Simulation summary

formula	space group	theory	result
Pt₄NiAu	P4/mmm, tetragonal	PBEsol	elastic modulus C33 288.8 GPa; elastic modulus C44 80.50 GPa; max. atomic spin moment ms 0.686 μB; Poisson's ratio (Voigt–Reuss–Hill average) 0.376; longitudinal sound speed in the polycrystalline material 4.172 km/s; aggregate shear-wave velocity VS 1.858 km/s
Ba₂NiO₄	I4/mmm, tetragonal	HSE06	elastic modulus C33 139.6 GPa; elastic modulus C44 39.25 GPa; Poisson's ratio (Voigt–Reuss–Hill average) 0.269
ZrCoZn	P-62m	PBEsol	elastic modulus C33 166.9 GPa; elastic modulus C44 75.58 GPa; Poisson's ratio (Voigt–Reuss–Hill average) 0.380; longitudinal sound speed in the polycrystalline material 5.066 km/s; aggregate shear-wave velocity VS 2.229 km/s; θD^el 304.8 K
LaAu2ZnAl2	P-3m1	PBEsol	elastic modulus C33 122.0 GPa; elastic modulus C44 23.43 GPa; Poisson's ratio (Voigt–Reuss–Hill average) 0.355; longitudinal sound speed in the polycrystalline material 3.879 km/s; aggregate shear-wave velocity VS 1.839 km/s; θD^el 228.2 K